Simulation summary

crystal & space group & system & functional & remark & result \\
\hline
boron as an impurity at the Σ = 11 (332) symmetrical tilt boundary about [1$\bar{1}$0] in b.c.c. molybdenum & - & interstitial, 1.07 solute atoms/nm² & r2SCAN + Landauer transport & this method missed its lab check on pure metals' clean boundaries; may not be converged & specific resistance added to the clean boundary's -0.021 fΩ m²; specific resistance 0.893 fΩ m²; mean electron reflection probability 51.8 %; Landauer conductance per area 0.5801 ×10¹⁵ S/m² \\
bare Cu(111) surface & - & reaction Hf(OiPr)4 → Hf(OiPr)3* + OiPr* (Hf(OiPr)4 = tetraisopropoxohafnium) at a full inhibitor layer of acetylacetone (enol) (bound by Hacac → C5H7O2* + ½ H2; 2.7 per nm²), A = 1.48 nm², P = 10 Pa & transition-state theory on r2SCAN+rVV10 & not checked against measurements; a product has no bond to the surface, and might desorb; an unconfirmed saddle; includes a rearrangement of the surface; the inhibitors move aside, over an unknown barrier; the product can fall back, so it assumes a further step that takes 1 s; with estimated vibrations & log10 of the net rate per site in s⁻¹, ignoring competing reactions (150 °C) 1.3; log10 of the net rate per site in s⁻¹, ignoring competing reactions (250 °C) -0.3; log10 of the net rate per site in s⁻¹, ignoring competing reactions (350 °C) -2.6 \\
beta-Ga2O3 & C2/m & Er on Ga's site, octahedral Ga site, neutral, 1e20 defects/cm³ & HSE06 (partly with r2SCAN force constants) + T-matrix and Boltzmann transport & the same calculation in r2SCAN missed its lab check; the longest shear waves are probably too slow & mean phonon-defect scattering rate (1 THz) 0.49 ns⁻¹ \\
4H-SiC & - & H$_{\mathrm{i}}$-O$_{\mathrm{C}}$, 4H polytype, charge 0, spin 1/2, on the quasi-cubic site of C, about C1 symmetry, nucleus: Si with 4 C at 1.88 to 1.89 Å, 3.05 Å from the atom with the most spin & PBEsol on HSE06 geometries & this charge is never the stable one; rough, as it's sensitive to the k-mesh; the isotropic part lacks core polarization & isotropic ²⁹Si hyperfine coupling a -38.9 MHz; axial ²⁹Si hyperfine coupling b (A∥ = a + 2b) -0.60 MHz \\
Al$_{3}$Sc & #221 & no deviation from stoichiometry & r2SCAN + transition-state theory with r2SCAN vibrations & this method missed its lab check on diffusion in compounds; a lower path may exist & Arrhenius activation energy at 300 °C of the net-transport (not tracer) diffusivity of whole formula units 4.14 eV; log10 of the net-transport (not tracer) diffusivity of whole formula units in cm²/s at 100 °C -54.6; log10 of the net-transport (not tracer) diffusivity of whole formula units in cm²/s at 300 °C -35.1; log10 of the net-transport (not tracer) diffusivity of whole formula units in cm²/s at 400 °C -29.6; prefactor of the net-transport (not tracer) diffusivity of whole formula units 20 cm²/s; activation volume of the net-transport (not tracer) diffusivity of whole formula units 1.42 atomic volumes \\
amorphous Si$_{3}$N$_{4}$, surface groups: 4.3 NH$_{2}$/nm² + 4.3 NH/nm² & - & reaction [C4H8O]* + Mo(PhEt)2 → [C4H8O]Mo(PhEt)* + PhEt (Mo(PhEt)2 = bis(ethylbenzene)molybdenum) at a full inhibitor layer of butanal (bound by butanal → C4H8O*; 0.9 per nm²), simulation cell cross-section 1.16 nm² & ωB97M-V//r2SCAN+rVV10 & not checked against measurements; its edge-sharing tetrahedra may be unusually reactive; one patch of a glass that a learned potential made; the slab has a lower form & reaction energy (from the separated reactants to the adsorbed products) -0.04 eV; reaction energy (from the separated reactants to the separated products) 0.96 eV \\
W_Hf at the 180° domain wall on (010) in polar orthorhombic HfO$_{2}$ (space group Pca2_1) & - & opposite tetragonal-mode signs in the two domains, no polar-layer offset (locally Pbca), q = +2, defect at nonpolar parent coordinates (0, 0, 0), 106 Å² of DW per defect, DW motion with O crossing the cation plane & LDA on r2SCAN+rVV10 geometries & not checked against measurements & barrier for the same area of wall without the defect 1.542 eV \\
gaseous TiF3 & - & 10 Pa in 100 Pa of N2 & unimolecular rate theory on PBE0-D3(BJ) & the same calculation in ωB97M-V missed its lab check on main-group rates & log10 of an upper bound on the total one-step unimolecular decomposition rate in s⁻¹ (100 °C) -69.2; log10 of an upper bound on the total one-step unimolecular decomposition rate in s⁻¹ (200 °C) -51.7; log10 of an upper bound on the total one-step unimolecular decomposition rate in s⁻¹ (300 °C) -40.4; log10 of an upper bound on the total one-step unimolecular decomposition rate in s⁻¹ (400 °C) -32.5 \\
Si(100)-(2×1):H with one H on each dimer atom & - & etch step (*Ge)(*Si)(*SiH)SiH + H(g) → (*Ge)(*SiH)SiH2 + *Si• (H• breaking the Si-Si back bond; Ge in place of one of the site's Si neighbours), 1.18 nm^2 surface supercell & HSE06-D3(BJ)//r2SCAN+rVV10 & not checked against measurements & reaction energy (from the separated reactants to the product) -0.95 eV \\
the reaction SiBr3N(CH3)2* → N(CH3)2* + SiBr3* on Si-terminated TaSi2(10-12) & - & - & harmonic transition-state theory on r2SCAN+rVV10//rev-vdW-DF2 & the same calculation in rev-vdW-DF2 missed its lab check on barriers & log10 of the forward rate constant in s⁻¹ (200 °C) 0.7; log10 of the forward rate constant in s⁻¹ (300 °C) 2.8; log10 of the forward rate constant in s⁻¹ (400 °C) 4.3; log10 of the backward rate constant in s⁻¹ (300 °C, per site at unit coverages) -6.1; log10 of the reaction probability per collision from the gas (300 °C) -8.9 \\
amorphous InGaZnO4 (cooled at 3 K/ps) & - & O atom (bonded to 2 In and 2 Zn; 2.45 Å from the defect) at an O vacancy holding two H (charge +2; as one H on metal and a hydroxyl; the missing O was bonded to 2 In and 1 Zn; nearest metals In at 2.1 Å, Zn at 2.1 Å, In at 2.2 Å, Ga at 2.9 Å and Zn at 3.4 Å) & HSE06 on r2SCAN geometries & such values missed their lab check; a learned potential made the glass & quadrupole coupling C_Q of ¹⁷O -4.32 MHz \\
WO(C2H5)F3 adsorbed on W(110) & - & - & r2SCAN+rVV10//rev-vdW-DF2 & the same calculation in rev-vdW-DF2 missed its lab check & formation energy (against W(s), CH4(g), HF(g), H2O(g) and H2(g)) -3.63 eV \\